DFT results

We ran r²SCAN on Cu1 La1 O3 in R-3c (+2.4% strain applied along the [11-20] axis) and found that its lattice constant a is 5.453 Å, its density is 7.208 g/cm³, its mean distance to the nearest neighbour is 2.051 Å, its shortest distance from La to its first shell of neighbours is 2.459 Å and its mean transverse strain is -0.801 %. In experiments on unstrained Cu1 La1 O3 (trigonal, R-3c), a = 5.499, c = 13.217 Å.

When Cu1 Fe1 Pd2 in P4/mmm is calculated with EAM (force field), the lowest optical phonon at the zone centre (negative if imaginary) is 101.1 cm⁻¹.

We ran PBEsol on As1 F6 Li1 Rb2 in Fm-3m and found that its mean electronic relative permittivity is 2.575, its long-wavelength refractive index (mean over directions) is 1.605 and its birefringence (extraordinary less ordinary index) is 0.000.

We ran r²SCAN on B2 Mg1 Ni2 in I4/mmm and found that its density of states within about 0.2 eV of the Fermi level is 0.512 states/eV per atom, its Drude plasma energy (mean over directions) is 5.483 eV, its Drude plasma energy (in the basal plane) is 5.238 eV, its Drude plasma energy (along c) is 5.943 eV, its resistivity times mean free path, ρλ (mean over directions) is 7.849 10⁻¹⁶ Ω m² and its resistivity times mean free path, ρλ (in the basal plane) is 8.102 10⁻¹⁶ Ω m².

When ordered Ag2ZnSiSe1.5S2.5 in P1 (+1.5% strain applied along the [100] axis) is calculated with HSE06, the theoretical band gap is 2.5 eV.

When Hg2 Pb5 S6 Se1 in Imm2 is calculated with AM05, the theoretical band gap is 0.7 eV.

When As2 Ca1 La1 Pd2 in P-3m1 is calculated with r2SCAN+D3(BJ), the volume is 21 Å³ per atom.

We ran r2SCAN+rVV10 on ordered InAs0.8Sb0.2 in I-4 (remark: doubtful: it includes the strain energy of another functional's geometry) and found that its energy of formation is -0.3 eV per atom.